Computed values

trigonal NbS3SeW (space group P3m1, No. 156) / HSEsol / density of states within about 0.4 eV of the Fermi level: 0.323 states/eV per atom
rhombohedral As2BaCu4 (space group R-3m, No. 166), Si_As center, 1 in 8 / r2SCAN+SOC / density of states within about 0.4 eV of the Fermi level: 0.271 states/eV per atom
tetragonal Pd2PtZr (space group P4/mmm, No. 123) / r2SCAN+SOC (remark: doubtful: the average over energy may be far from the value at the Fermi level itself, and can even change the other way) / density of states within about 0.4 eV of the Fermi level: 0.432 states/eV per atom
trigonal Al6Cu3Ru (space group P3m1, No. 156), Si_Al center (site 3 of 6), 1 in 24 / HSE06 / density of states within about 0.4 eV of the Fermi level: 0.167 states/eV per atom